DFT results

Task: estimate the PBEsol result for an ultrathin sheet of MoWTe$_{4}$ (uniaxially strained in-plane by +1.5%, normal to a shortest lattice vector).
Answer: lateral strain ε$_{lat}$ (in-plane) -0.261 %

Q: What does PBEsol give for an ultrathin sheet of MoWS$_{4}$ (uniaxially strained in-plane by +1%, normal to a shortest lattice vector)?
A: The lateral strain ε$_{lat}$ (in-plane) is -0.141 %.

Q: What does PBEsol give for a sheet of InGaSe2 (+3.2% uniaxial strain along a shortest lattice vector)?
A: The lateral strain ε$_{lat}$ (in-plane) is -0.873 %.

Task: estimate the PBEsol result for an ultrathin sheet of Mo$_{2}$SSe$_{3}$ (uniaxial strain of +1.6% parallel to the shortest primitive vector).
Answer: lateral strain ε$_{lat}$ (in-plane) -0.360 %

Task: estimate the PBEsol result for an ultrathin sheet of WSeTe (uniaxially strained in-plane by -1%, normal to a shortest lattice vector).
Answer: lateral strain ε$_{lat}$ (in-plane) 0.168 %

Q: What does PBEsol give for an ultrathin sheet of MoW$_{2}$S$_{3}$Se$_{3}$ (uniaxially strained in-plane by +2.4%, normal to a shortest lattice vector)?
A: The lateral strain ε$_{lat}$ (in-plane) is -0.427 %.

Task: estimate the PBE result for an ultrathin sheet of NbVS$_{4}$ (uniaxial strain of -1% parallel to the shortest primitive vector).
Answer: lateral strain ε$_{lat}$ (in-plane) 0.334 %

Task: estimate the PBEsol result for an ultrathin sheet of PtZrS$_{4}$ (uniaxially strained in-plane by +1%, normal to a shortest lattice vector).
Answer: lateral strain ε$_{lat}$ (in-plane) -0.112 %

Task: estimate the PBE result for an ultrathin sheet of PtHfS$_{2}$Te$_{2}$ (uniaxial strain of +0.75% parallel to the shortest primitive vector).
Answer: lateral strain ε$_{lat}$ (in-plane) -0.123 %

Q: What does PBEsol give for an ultrathin sheet of Mo$_{2}$SeTe$_{3}$ (uniaxially strained in-plane by +0.5%, normal to a shortest lattice vector)?
A: The lateral strain ε$_{lat}$ (in-plane) is -0.100 %.

Q: What does PBEsol give for an ultrathin sheet of TiSTe (uniaxially strained in-plane by +0.75%, normal to a shortest lattice vector)?
A: The lateral strain ε$_{lat}$ (in-plane) is -0.132 %.

Task: estimate the PBEsol result for a sheet of BiSbSeTe2 (-3% uniaxial strain along a shortest lattice vector).
Answer: lateral strain ε$_{lat}$ (in-plane) 0.699 %

Task: estimate the LDA result for an ultrathin sheet of Ga$_{4}$N$_{3}$Cl$_{3}$ (uniaxial strain of -2% parallel to the shortest primitive vector).
Answer: lateral strain ε$_{lat}$ (in-plane) 0.796 %

Task: estimate the PBEsol result for an ultrathin sheet of Ni$_{2}$CdBr$_{6}$ (uniaxially strained in-plane by -2%, normal to a shortest lattice vector).
Answer: lateral strain ε$_{lat}$ (in-plane) 0.563 %

Q: What does PBEsol give for an ultrathin sheet of WSe$_{2}$ (uniaxially strained in-plane by +1.5%, normal to a shortest lattice vector)?
A: The lateral strain ε$_{lat}$ (in-plane) is -0.348 %.

Task: estimate the PBEsol result for an ultrathin sheet of GaIn$_{3}$Te$_{2}$Se$_{2}$ (uniaxially strained in-plane by -1%, normal to a shortest lattice vector).
Answer: lateral strain ε$_{lat}$ (in-plane) 0.270 %

Q: What does PBEsol give for a sheet of WMoSe4 (+1.6% uniaxial strain along a shortest lattice vector)?
A: The lateral strain ε$_{lat}$ (in-plane) is -0.321 %.

Task: estimate the PBE+D3(BJ) result for a sheet of WMo2SnTe8 (+0.75% uniaxial strain in its plane, at right angles to a shortest lattice vector).
Answer: lateral strain ε$_{lat}$ (in-plane) -0.144 %

Task: estimate the PBE result for an ultrathin sheet of HgSnTeSe (uniaxially strained in-plane by +0.75%, normal to a shortest lattice vector).
Answer: lateral strain ε$_{lat}$ (in-plane) -0.238 %

Q: What does r2SCAN give for an ultrathin sheet of ReWS$_{4}$ (uniaxial strain of +2% parallel to the shortest primitive vector)?
A: The lateral strain ε$_{lat}$ (in-plane) is -1.051 %.

Task: estimate the PBE result for an ultrathin sheet of SnHfS$_{2}$Se$_{2}$ (uniaxially strained in-plane by -1.5%, normal to a shortest lattice vector).
Answer: lateral strain ε$_{lat}$ (in-plane) 0.351 %

Q: What does PBEsol give for an ultrathin sheet of MoW$_{2}$S$_{6}$ (uniaxially strained in-plane by +1.6%, normal to a shortest lattice vector)?
A: The lateral strain ε$_{lat}$ (in-plane) is -0.322 %.

Task: estimate the PBE result for an ultrathin sheet of MoO$_{3}$ (uniaxially strained in-plane by -1%, normal to a shortest lattice vector).
Answer: lateral strain ε$_{lat}$ (in-plane) 0.142 %

Task: estimate the PBE result for an ultrathin sheet of TiHfSe$_{4}$ (uniaxial strain of +1% parallel to the shortest primitive vector).
Answer: lateral strain ε$_{lat}$ (in-plane) -0.193 %